DFT results

formula	symmetry	case	functional	remark	result	experiment
Heusler TiCu<sub>2</sub>Al	-	Ag on the Cu site (Ag<sub>Cu</sub>), substitution level 1/16	HSE06 hybrid DFT	-	average DOS within approximately ±0.4 eV of the Fermi level 0.320 states/eV per atom	-
HfCu<sub>2</sub>	I4/mmm	Mn on the Hf site (Mn<sub>Hf</sub>), substitution level 1/9	r2SCAN meta-GGA	-	average DOS within approximately ±0.4 eV of the Fermi level 0.354 states/eV per atom; spin polarization near the Fermi level 3.36 %; total magnetic moment per cell 6.299 μB; maximum local spin moment 4.121 μB	-
ScZr<sub>2</sub>Au<sub>6</sub>	C2/m	-	vdW-DF-C09	-	average DOS within approximately ±0.4 eV of the Fermi level 0.457 states/eV per atom	-
AgTlI2	I4/mcm	(100) surface, 12.3 Å film	r2SCAN meta-GGA	-	IP 6.20 eV	-
Mn<sub>2</sub>SnF<sub>6</sub>	P-31m	neutral Mn vacancy (V<sub>Mn</sub>), 27-atom cell, chemical potentials of the pure elements	DFT (PBEsol)	-	E<sub>form</sub> 1.37 eV	-
HfZrB<sub>4</sub>(11-20) surface	P6/mmm	9.4 Å thick layer	r2SCAN meta-GGA	-	average DOS within approximately ±0.2 eV of the Fermi level 0.414 states/eV per atom	-
ZrSi2	C2/c	Pb substituting for Si (next to 4 Si and 4 Zr), 1 in 20	r²SCAN+rVV10+SOC	doubtful: it includes the strain energy of another functional's geometry	energy of substitution 1.40 eV	-
BaCuBiTe3	P21/m	-	PET-OMat-S+D3(BJ) (machine-learned potential)	-	heat of formation -0.66 eV per atom	-
InSiTe<sub>3</sub>	-	ultrathin sheet	r2SCAN meta-GGA	-	lattice parameter a 7.118 Å; thickness t measured between outermost atomic centres 3.780 Å	-
Zr<sub>3</sub>GaN	Cmcm	O on the N site (O<sub>N</sub>), substitution level 1/6	r²SCAN+D3(BJ)	-	energy of substitution -1.63 eV	-
8H-SiC	P63mc	-	HSE06 hybrid DFT	-	calculated widest band gap in the vicinity of the Fermi level 2.654 eV; calculated energy of the lowest unoccupied state relative to the highest occupied state 2.654 eV	band gap = 2.86 eV (8H, indirect, exciton gap)
PtPdNi<sub>2</sub>Si<sub>4</sub>	Pm	-	r2SCAN meta-GGA	-	ρ 8.185 g/cm3; average distance from each atom to its closest neighbor 2.330 Å; lattice parameter a 5.358 Å; lattice constant b 3.429 Å; unit-cell parameter c 5.866 Å; angle β between the conventional lattice vectors a and c 90.42 °	-
MgSnSi2O6	C2/c	(001) surface, 10.3 Å film	DFT-LDA	doubtful: it includes the strain energy of another functional's geometry	γ<sub>surf</sub> 0.93 J/m2	-
HCuTlSO<sub>5</sub>	P2<sub>1</sub>/m	-	HSE06 hybrid DFT	doubtful	calculated widest band gap in the vicinity of the Fermi level 3.775 eV	-
weissbergite (TlSbS2)	P-1	(100) surface, 8.6 Å film	sX-LDA	-	calculated band-gap energy 1.54 eV	bulk TlSbS2 (P-1): band gap = 1.42 eV (thermal gap, conductivity vs temperature)
BSe	R-3m	ultrathin sheet, 1 monolayer	HSE06+D3(BJ)	-	IP 6.31 eV	-
Zr<sub>4</sub>TaC<sub>4</sub>(100) surface	I4/m	14.5 Å thick layer	SevenNet-0 (machine-learned potential)	-	γ<sub>surf</sub> 1.89 J/m2	-
CdSiP2	I-42d	Sb substituting for Si, 1 in 8	HSE06 hybrid DFT	doubtful: it includes the strain energy of another functional's geometry	energy of substitution 2.42 eV	-
Ag<sub>2</sub>ZnSiO<sub>4</sub>	I-4	B on the Si site (B<sub>Si</sub>), substitution level 1/4	r2SCAN meta-GGA	-	lattice parameter a 4.913 Å; unit-cell parameter c 8.292 Å; mean distance between the dopant and its 4 nearest neighbours 1.487 Å; per-atom volume change ΔV/V<sub>0</sub> -3.348 %	-
Pd<sub>2</sub>CuSn	P4/mmm	-	r²SCAN+SOC	-	average DOS within approximately ±0.4 eV of the Fermi level 0.457 states/eV per atom	-
Y<sub>3</sub>Zn<sub>2</sub>Ga	P4/mmm	neutral Zn vacancy (V<sub>Zn</sub>), 24-atom cell, chemical potentials of the pure elements	DFT-LDA	doubtful: it includes the strain energy of another functional's geometry	E<sub>form</sub> 1.52 eV	-
MnPd<sub>5</sub>	C2/m	-	PBEsol+SOC	not the ground state	average DOS within approximately ±0.4 eV of the Fermi level 1.209 states/eV per atom; maximum local spin moment 3.923 μB; maximum magnitude of the site-projected orbital moment 0.014 μB	-
Ba<sub>2</sub>HfSe<sub>4</sub>(100) surface	I4/mmm	12.8 Å thick layer	HISS	doubtful: it includes the strain energy of another functional's geometry	γ<sub>surf</sub> 0.43 J/m2	-
Ta<sub>4</sub>Cu<sub>3</sub>	P6/mmm	neutral Cu vacancy (V<sub>Cu</sub>), 28-site supercell	r2SCAN meta-GGA	doubtful: the result may have an error that comes from the set-up or the analysis	average outward relaxation of the first-neighbor shell around the defect -0.048 Å	-